Computed values

## hcp gallium
PBEsol results
density: 6.492 g/cm³
mean distance to the nearest neighbour: 2.909 Å
lattice constant a: 2.909 Å
lattice constant c: 4.868 Å
mean distance from the Ga site to its 12 nearest neighbours: 2.933 Å
measured: Ga (complex, Cmce): density = 5.91 g/cm³ (298 K)

## rhombohedral Ga₅N₃As₂ (space group R3m), -1% (101̄0) biaxial strain
PBEsol results
lowest optical phonon at the zone centre (negative if imaginary): 40.88 cm⁻¹

## AlB3N3P (space group R3m)
HSE12s results
volume: 8.4 Å³/atom

## half-Heusler TaCoSn (space group F-43m)
HSE06 results
energy of formation: -0.18 eV/atom

## orthorhombic Sc₂ZnAl₃ (space group Pmm2)
r²SCAN results
density of states within about 0.2 eV of the Fermi level: 0.433 states/eV per atom
Drude plasma energy (mean over directions): 4.325 eV
resistivity times mean free path, ρλ (mean over directions): 15.64 10⁻¹⁶ Ω m²

## orthorhombic TaZr₂TiN₄ (space group Cmmm)
MACE-MPA-0 (machine-learned potential) results
volume: 11.3 Å³/atom

## triclinic Ca₂As₂O₇ (calcium pyroarsenate) (space group P1̄)
r²SCAN results
energy of formation: -2.28 eV/atom

## monoclinic HfZrO₄ (HZO) (space group C2/m)
PBEsol results
remark: without LO-TO splitting
top optical phonon: 768 cm-1

## Mg2Zn3Se4Te (space group Imm2), at 2 GPa
r²SCAN results
lowest optical phonon at the zone centre (negative if imaginary): 43.10 cm⁻¹
mean electronic relative permittivity: 5.672
long-wavelength refractive index (mean over directions): 2.382

## InGaSTe (space group Pm)
PBEsol results
transverse speed of sound in a polycrystal: 1.761 km/s
elastic Debye temperature: 196.7 K

## rhombohedral SrCdSn₂O₆ (space group R3)
MACE-MPA-0 (machine-learned potential) results
energy of formation: -1.98 eV/atom

## orthorhombic Hf₂CoN (space group Cmcm)
PET-MAD-S 1.6 (machine-learned potential) results
volume: 13.7 Å³/atom

## tetragonal Ag₂CdSe₄ (space group I4₁/a)
optB88-vdW results
remark: doubtful: it includes the strain energy of another functional's geometry
energy of formation: -0.07 eV/atom

## monoclinic BaZrAsPO₈ (space group Cm)
PBEsol results
volume: 15.4 Å³/atom

## SnSi7 (space group P3m1)
PET-OMAD-S (machine-learned potential) results
mean lattice thermal conductivity at 300 K: 30.70 W/(m K)
lattice thermal conductivity across the c axis at 300 K: 39.20 W/(m K)
lattice thermal conductivity along the c axis at 300 K: 13.70 W/(m K)
mean lattice thermal conductivity at 300 K with a single isotope of each element: 32.74 W/(m K)

## rhombohedral Mg₃Zr₂ (space group R3̄m)
HISS results
density of states within about 0.2 eV of the Fermi level: 0.351 states/eV per atom

## trigonal RaPbSO₆ (space group P312)
PBEsol results
calculated smallest direct gap: 1.434 eV

## orthorhombic Sn₂GeSiO₈ (space group Imm2)
PBEsol results
remark: without LO-TO splitting
top optical phonon: 825 cm-1

## tetragonal VAu₄ (space group I4/mmm)
MACE-MPA-0 (machine-learned potential) results
energy of formation: 0.00 eV/atom

## tetragonal CrRh₄CuGa₂ (space group P4/mmm), at a pressure of 5 GPa
HSE06 results
net moment: 0.00 μB/atom

## orthorhombic Cu₂GeSeTe₂ (space group Cmc2₁)
PBEsol results
lowest optical phonon at the zone centre (negative if imaginary): 34.92 cm⁻¹
mean lattice thermal conductivity at 300 K: 4.966 W/(m K)
mean lattice thermal conductivity at 300 K with a single isotope of each element: 5.050 W/(m K)

## PbFe2S4 (space group I4/m)
HSE03 results
net moment: 0.00 μB/atom

## trigonal CaMn₂As₂ (space group P3̄m1)
HSE06 results
remark: not the ground state; without LO-TO splitting
top optical phonon: 217 cm-1

## trigonal Y₃PdZn₂ (space group P3̄m1)
PBEsol results
remark: without LO-TO splitting
top optical phonon: 173 cm-1

## trigonal Ba₃Al₂WO₉ (space group P3̄m1)
PET-OMat-S+D3(BJ) (machine-learned potential) results
bulk modulus: 141 GPa

## tetragonal SrScNiAs₂ (space group I4̄m2)
PET-OMat-S (machine-learned potential) results
shear modulus (Hill average): 21.99 GPa
Young's modulus (Hill average): 58.04 GPa
elastic constant C11: 94.40 GPa
elastic constant C12: 44.00 GPa
elastic constant C13: 41.69 GPa
elastic constant C33: 57.22 GPa

## orthorhombic Ca₂MgCo₂ (space group Immm), at the lattice parameters of Ca₂MgRh₂
PBEsol results
net moment: 0.27 μB/atom

## monoclinic In₂Mg (space group C2/m)
optB86b-vdW results
remark: doubtful: it includes the strain energy of another functional's geometry
energy of formation: -0.05 eV/atom

## rhombohedral LaCuGe₂ (space group R3̄m)
PET-OMat-S (machine-learned potential) results
volume: 20.6 Å³/atom

## tetragonal NaAlTe₂ (space group P4̄m2)
r²SCAN results
volume: 34.1 Å³/atom

## tetragonal Mg₃SnS₄ (space group P4/mmm)
WC results
density of states within about 0.2 eV of the Fermi level: 0.022 states/eV per atom

## rhombohedral Sc₂InAlN₄ (space group R3̄m), under uniaxial strain of +2% in the [0001] direction, other dimensions fixed
HSE06 results
calculated band gap: 2.59 eV